First-principles data

tetragonal BaPt2Zn4 [P42/mnm, tetragonal], (100) surface, film 11.8 angstroms in thickness by HSE06 (remark: doubtful: it includes the strain energy of another functional's geometry) -> surface energy 1.14 J/m²
NbRh2Zn [I4/mmm], (100) surface, 4.0 Å film by optB88-vdW (remark: doubtful: it includes the strain energy of another functional's geometry) -> surface energy 2.22 J/m²
orthorhombic LaCoPb2Si [Fmm2, orthorhombic] by HSE06 -> density of states within about 0.4 eV of the Fermi level 0.291 states/eV per atom
monoclinic Sc4SiTe3 [P2/c, monoclinic] by LDA -> density of states within about 0.4 eV of the Fermi level 0.474 states/eV per atom
monoclinic KGeH3 [P21/m, monoclinic] by HSE06 -> theoretical band gap 3.18 eV
rhombohedral YB [R-3m, rhombohedral], neutral interstitial Y, supercell size: 28 atoms by SG4 -> density of states within about 0.4 eV of the Fermi level 0.633 states/eV per atom
orthorhombic Ca5AuSi2 [Fmmm, orthorhombic], Na-on-Ca substitution (site 2 of 3), substituted fraction x = 1/20 by HSE06 -> density of states within about 0.4 eV of the Fermi level 0.425 states/eV per atom
tetragonal AgZnPS4 [I-4, tetragonal] by WC -> elastic constant C33 54.90 GPa, elastic constant C44 19.17 GPa, highest zone-centre vibration of the computed cell 526.0 cm⁻¹, Poisson's ratio (Hill average) 0.328, longitudinal speed of sound in a polycrystal 3.955 km/s, transverse speed of sound in a polycrystal 2.002 km/s
ZrTiMoPd [F-43m], neutral Mo vacancy, 32-atom cell, from the pure elements by HSE06 (remark: doubtful: it includes the strain energy of another functional's geometry) -> formation energy 0.99 eV
Hf2PtSe4Te2, 2D sheet by mTASK (remark: doubtful) -> ionization potential 4.93 eV
hexagonal K2NaP [P63mc, hexagonal] by SevenNet-0 (machine-learned potential) -> formation energy -0.23 eV per atom
tetragonal Rh3CuAl2 [P4/mmm, tetragonal], neutral antisite Cu on the Rh sublattice (8-fold site), supercell size: 24 atoms by HLE17 -> density of states within about 0.4 eV of the Fermi level 0.339 states/eV per atom
cubic CaYAuGe [F-43m, cubic], (110) surface, film 7.5 angstroms in thickness by LDA -> work function 3.23 eV
cubic Sr8N4O [F-43m, cubic] by rSCAN -> hole mass (harmonic mean over directions) 0.686 m_e
rhombohedral Sc4AgZn2In [R-3m, rhombohedral], Mg-on-Zn substitution, substituted fraction x = 1/8 by HSE06 (remark: doubtful: it includes the strain energy of another functional's geometry) -> substitution energy 0.54 eV
monoclinic NbTa3C2 [C2/m, monoclinic] by PBEsol -> density of states within about 0.4 eV of the Fermi level 0.328 states/eV per atom
trigonal Sc2GeSb2Te7 [P-3m1, trigonal], neutral antisite Sb on the Sc sublattice, supercell size: 36 atoms by r2SCAN+rVV10 -> mean outward shift of the defect site's first shell of neighbours 0.114 Å, largest shift of a host atom 0.136 Å
tetragonal Cd2OSe [I-42d, tetragonal] by PBEsol -> theoretical band gap 0.00 eV
monoclinic RbCaBrI2 [P21/m, monoclinic], Te-on-Br substitution, substituted fraction x = 1/6 by HSE06 -> lattice constant a 9.606 Å, lattice constant b 4.702 Å, lattice constant c 9.990 Å, mean distance from the doped site to its nearest neighbour 3.026 Å, change in volume per atom 1.952 %
tetragonal MgCdZn2O4 [P-42m, tetragonal], neutral Zn vacancy, supercell size: 32 atoms by r2SCAN -> net spin moment of the cell 2 μB, largest spin moment on one atom 0.308 μB
tetragonal SrIrCoSi2 [I-4m2, tetragonal], (100) surface, film 8.0 angstroms in thickness by OFR2 -> density of states within about 0.2 eV of the Fermi level 0.489 states/eV per atom
hexagonal Ca2Pd6Ge3 [P-62m, hexagonal] by PBEsol -> bulk modulus 108 GPa
Co2Pt, (110)-oriented film, ~7 Å thick ({100} of the parent cubic lattice), outermost Co replaced by Fe by HSE06 (remark: doubtful: the cells may be in different spin or electronic states, so their differences needn't come from the stated change) -> work function 4.69 eV
Pd3In [Pm-3m], Sb substituting for In, 1 in 8 by LDA -> density of states within about 0.4 eV of the Fermi level 0.725 states/eV per atom
TiNi3Si4 [Pmc21], Sb substituting for Si (site 3 of 4), 12.5% Sb by vdW-DF-cx -> density of states within about 0.4 eV of the Fermi level 0.457 states/eV per atom
rhombohedral Ti3TaCo8 [R3m, rhombohedral], neutral Co vacancy (site 2 of 4), relative to the pure elements, supercell of 36 atoms by r2SCAN (remark: doubtful) -> formation energy 2.04 eV
rhombohedral Po3Bi2 [R-3m, rhombohedral], 2D sheet, layer count 3 by r2SCAN+D3(BJ) -> theoretical smallest direct gap 0.338 eV
hexagonal Ta3V2CN4 [P-6m2, hexagonal], Zr-on-Ta substitution (site 1 of 2), substituted fraction x = 1/12 by PBEsol -> density of states within about 0.4 eV of the Fermi level 0.449 states/eV per atom
hexagonal VW2CN2 [P-6m2, hexagonal], (11-20) surface, film 8.5 angstroms in thickness by r2SCAN -> surface energy 3.28 J/m²
monoclinic Cs2Li3Br5 [C2/m, monoclinic] by SOGGA -> theoretical band gap 4.25 eV
6H-BaFeO3 [P63/mmc], As substituting for Fe (site 2 of 2), 1 in 6 by r2SCAN -> density of states within about 0.4 eV of the Fermi level 0.197 states/eV per atom, spin polarisation near the Fermi level -93.61 %, net spin moment of the cell 17 μB, largest spin moment on one atom 3.848 μB
Au2Cu13 [P-1] by HISS -> density of states within about 0.4 eV of the Fermi level 0.218 states/eV per atom